First-principles data

| Crystal | Symmetry | System | Theory | Remark | Result |
|---|---|---|---|---|---|
| Na5HF4 | C2/m | - | GGA-PBEsol | doubtful | m_h* (harmonic average over directions) 2.982 mₑ |
| Mo3GeSi5 | I4mm | - | SevenNet-l3i5 (machine-learned potential) | - | G_Hill 88.49 GPa; VRH Young's modulus 231.9 GPa; elastic stiffness c11 273.9 GPa; elastic stiffness c12 201.1 GPa; elastic stiffness c13 112.2 GPa; elastic stiffness c33 441.8 GPa |
| Ru3Ni | Pmm2 | -1.5% biaxial strain in the (001) plane | GGA-PBEsol | - | average volume per atom 12 A^3/atom |
| Rb2VSeCl5 | I4mm | - | HSE | - | calculated VBM–CBM gap 2.0 eV |
| CuNi3Sn3 | Cm | on the lattice of AuNi3Sn3 | r²SCAN | - | nearest-neighbor distance averaged over all atoms 2.550 angstrom; avg. NN distance at the Cu site (12 neighbors) 2.942 angstrom |
| TaZr2Ru4Ge2Si2 | Immm | - | PET-OMAD-S (machine-learned potential) | - | E_form -0.6 eV per atom |
| ordered KZn1.5Cd2.5PAs2 | Fmm2 | - | GGA-PBEsol | - | E_form -0.2 eV per atom |
| CrPd2Rh | P4/mmm | - | GGA-PBEsol | - | E_form 0.0 eV per atom |